Calculated properties

## cubic BN, O_N–C_B center, charge +1, spin 1/2, about C3v symmetry, nucleus: B with 4 N at 1.55 to 1.60 Å, 2.57 Å from the atom with the most spin, mean of 6 alike
PBEsol on HSE06 geometries results
¹¹B Fermi contact term A_iso: 5.40 MHz
¹¹B anisotropic hyperfine constant b (A∥ = a + 2b): 1.32 MHz
e²qQ/h for ¹¹B: 0.57 MHz
spin density integrated over the atom's Voronoi cell: 0.009 electrons